DFT results

| Formula | Case | Theory | Remark | Result |
|---|---|---|---|---|
| adsorbed antimony cluster of 3 atoms on clean α-Al2O3(0001) | most stable horizontal arrangement | r2SCAN+rVV10 | the flat form isn't level | shortest Sb-Sb distance within the cluster 2.77 Å; shortest distance to a surface O atom 2.15 Å; net Bader charge on the cluster 0.02 e; net Hirshfeld spin moment on the cluster 0.7 μB; adhesion energy against the free cluster frozen in this shape (positive if bound) 2.05 eV |
| adsorbed antimony cluster of 4 atoms on single-layer WS2 | most stable horizontal arrangement | r2SCAN+rVV10 | the flat form isn't level | shortest Sb-Sb distance within the cluster 2.77 Å; shortest distance to a surface S atom 3.59 Å; net Bader charge on the cluster 0.13 e; net Hirshfeld spin moment on the cluster 0.0 μB; adhesion energy against the free cluster frozen in this shape (positive if bound) 0.64 eV |
| 3-atom Sb cluster on bare NiSi(010), in the setting Pnma, whose b is the shortest axis | most stable structure found, including reactions with the surface | r2SCAN+rVV10 | it reacts with the surface, and a lower structure may well be missing; the thin slab distorts; the surface is metastable, as it has a lower form | shortest Sb-Sb distance within the cluster 2.87 Å; shortest distance to a surface Si atom 2.57 Å; net Bader charge on the cluster 0.08 e; net Hirshfeld spin moment on the cluster 0.0 μB; adhesion energy against the free cluster frozen in this shape (positive if bound) 8.53 eV |
| 3-atom antimony nucleus on α-cristobalite SiO2(101) bearing 4.9 single (non-geminal) silanols per nm² | most stable isomer not lying flat on the surface | r2SCAN+rVV10 | - | shortest Sb-Sb distance within the cluster 2.68 Å; shortest distance to a surface H atom 2.91 Å; net Bader charge on the cluster 0.08 e; net Hirshfeld spin moment on the cluster 1.0 μB; adhesion energy against the free cluster frozen in this shape (positive if bound) 0.43 eV |
| a 5-atom Sb cluster on graphene | lowest flat-lying form | r2SCAN+rVV10 | - | shortest Sb-Sb distance within the cluster 2.66 Å; shortest distance to a surface C atom 3.61 Å; net Bader charge on the cluster 0.03 e; net Hirshfeld spin moment on the cluster 0.9 μB; adhesion energy against the free cluster frozen in this shape (positive if bound) 0.81 eV |